Calculated properties

- uncovered (111) face of Y2O3 in its bixbyite form, Si atom (in C3H9Si; bonded to 3 C, and to O of the surface) of reacted SiMe3Cl (split into C3H9Si (on O and Y) and Cl (on Y)), surface coverage 0.52 nm⁻²: r2SCAN+rVV10 (remark: other products may be lower) shortest bond length Si-C 1.86 Å, longest bond length Si-C 1.90 Å, bond length Si-O (to the surface) 1.65 Å, height above the adsorbate-free surface's top heavy atom 1.8 Å